Simulation summary

According to PBEsol, with HSE06's band energies, ordered Mg0.5Zn0.5S (P-4m2, No. 115) has a share of electron resistivity from LA and TA phonon scattering (nearest 5%) of 5 %, a momentum relaxation time τm of electrons of 42 fs, an electron mobility along the highest-mobility axis (full matrix elements) of 300 cm² V⁻¹ s⁻¹, an abs(S) at ne = 10¹⁸ cm⁻³ (same model) of 260 uV/K, an electron density-of-states effective mass (HSE06) of 0.23 m₀ and an in-plane (basal) mobility of electrons in a uniaxial crystal of 300 cm² V⁻¹ s⁻¹.
At the r²SCAN level, Sn4As3 (R-3m, No. 166) shows a lowest principal value of ρe-ph at 300 K from the r2SCAN functional of 19.14 micro-ohm cm, a ρ_max/ρ_min over crystal directions in r2SCAN of 2.06, a phonon contribution to the resistivity at 77 K (Ziman formula, r2SCAN meta-GGA) of 4.42 micro-ohm cm, a temperature coefficient of resistivity (TCR) due to electron-phonon scattering at 300 K, calculated with r2SCAN of 0.349 % per K, a r2SCAN Drude scattering time τ at 300 K of 8.6 fs and a plasma energy ħω_p (r2SCAN) of 4.97 eV.
According to r²SCAN, Y4IrCd (F-43m, No. 216) has a formation energy of -0.55 eV atom⁻¹.
According to r²SCAN, YSc2O4 (Cmcm, No. 63) has a ρph(300 K) along the best-conducting direction (r2SCAN, SOC-corrected where applicable) of 25.93 micro-ohm cm.